Computed values

1. NbW [Cmmm]: r²SCAN ρ<sub>ph</sub>(300 K) along the most conductive axis 9.19 uOhm cm, ratio of the resistivity along the least conductive direction to that along the most conductive 1.84, phonon-limited resistivity at 77 K from the Ziman formula (r2SCAN) 1.58 uOhm cm, temperature coefficient of the phonon-limited resistivity at 300 K in r2SCAN 0.37 % per K, electron transport lifetime τ<sub>tr</sub> at 300 K (Drude model, r2SCAN) 9.4 fs, r2SCAN plasma frequency 6.79 eV
2. Ni<sub>2</sub>InSb [P-6m2]: r²SCAN ρ<sub>ph</sub>(300 K) along the most conductive axis 5.78 uOhm cm, ratio of the resistivity along the least conductive direction to that along the most conductive 3.32, phonon-limited resistivity at 77 K from the Ziman formula (r2SCAN) 1.31 uOhm cm, temperature coefficient of the phonon-limited resistivity at 300 K in r2SCAN 0.355 % per K, electron transport lifetime τ<sub>tr</sub> at 300 K (Drude model, r2SCAN) 15.9 fs, r2SCAN plasma frequency 6.39 eV
3. SrAu2Al2 [P4/nmm]: r²SCAN ρ<sub>ph</sub>(300 K) along the most conductive axis 19.51 uOhm cm
4. ScNi<sub>2</sub>GaAl<sub>4</sub> [I4/mmm]: PBEsol ρ<sub>ph</sub>(300 K) along the most conductive axis 8.89 uOhm cm, ratio of the resistivity along the least conductive direction to that along the most conductive 1.99, ρ<sub>ph</sub>(77 K) from Ziman's resistivity formula 1.35 uOhm cm, phonon-limited TCR at 300 K 0.38 % per K, electron momentum relaxation time at 300 K (Drude model) 17.0 fs, PBEsol plasma energy 5.20 eV
5. SrAg5 [P6/mmm]: PBEsol ρ<sub>ph</sub>(300 K) along the most conductive axis 4.70 uOhm cm, ratio of the resistivity along the least conductive direction to that along the most conductive 1.99, ρ<sub>ph</sub>(77 K) from Ziman's resistivity formula 1.51 uOhm cm, phonon-limited TCR at 300 K 0.34 % per K, electron momentum relaxation time at 300 K (Drude model) 17.1 fs, PBEsol plasma energy 6.39 eV
6. Ti<sub>6</sub>CO<sub>2</sub> [P-31m]: r²SCAN ρ<sub>ph</sub>(300 K) along the most conductive axis 116.16 uOhm cm
7. Pd<sub>4</sub>Cu<sub>3</sub>Zn [Im-3m]: PBEsol ρ<sub>ph</sub>(300 K) along the most conductive axis 2.88 uOhm cm, ratio of the resistivity along the least conductive direction to that along the most conductive 1.00, ρ<sub>ph</sub>(77 K) from Ziman's resistivity formula 0.47 uOhm cm, phonon-limited TCR at 300 K 0.359 % per K, electron momentum relaxation time at 300 K (Drude model) 62.0 fs, PBEsol plasma energy 5.24 eV
8. rock-salt YBi [Fm-3m]: PBEsol ρ<sub>ph</sub>(300 K) along the most conductive axis 20.35 uOhm cm, ratio of the resistivity along the least conductive direction to that along the most conductive 1.00